Simulation summary

3R-MoSSe (R3m, #160), 2D form, 2-layer
functional: LDA
remark: doubtful
ionization potential (IP): 5.81 eV